Crystal  Symmetry  Case  Method  Remark  net spin moment [μ_B/atom]
F4 Ir1  No. 43  (100) face, thickness t = 14.0 Å  HSE06 hybrid DFT  -  0.33
Ni5Si  -  (010) film, about 11 Å thick, with Co for the outermost Ni  DFT-LDA  -  0.44
Mg4 O5 V1  No. 87  -  N12-SX  not the ground state  0.30
Al3 Co2 Mn1  No. 123  (110) face, thickness t = 8.0 Å  DFT-LDA  -  0.41
Al4 Ni3 Ti1  No. 139  -  DFT (PBEsol)  -  0.13
Co2 Ir12 Ni1  No. 87  -  DFT (PBEsol)  -  0.22
Gd2Si2O7  P21/c  (010) surface, 5.5 Å film  HSE06 hybrid DFT  -  1.27
matlockite-type GdOCl  -  (100) face, thickness t = 3.9 Å  DFT (PBEsol)  -  2.33
Ag1 Al1 Co2  No. 187  (11-20) face, thickness t = 8.0 Å  r2SCAN meta-GGA  -  0.83
B8 Fe1 Mn7  No. 8  -  DFT (PBEsol)  -  0.88
EuPd3  -  (111) film, about 7 Å thick, with Sc for the outermost Eu  HSE06 hybrid DFT  -  0.50
Am1 Cl1 O1  No. 129  -  PBEsol+U  -  2.00